First-principles data

Crystal	System	Method	Ru restoring force (t = 118.82 fs) [eV/Å]	Ru restoring force (t = 154.82 fs) [eV/Å]	Ru restoring force (t = 208.81 fs) [eV/Å]
initially bare Ru(0001), then modified (added O: 7.9 per nm²)	recoil ejection of Ru from the surface, kick along the outward normal to the Ru atom, which has 9 Ru-Ru and 2 Ru-O bonds to the surface and lies 1.16 Å below the highest atom, 0.76 nm² cell at 0 K, one trajectory after a recoil of 11.2 eV	r2SCAN molecular dynamics	1.89	0.58	0.19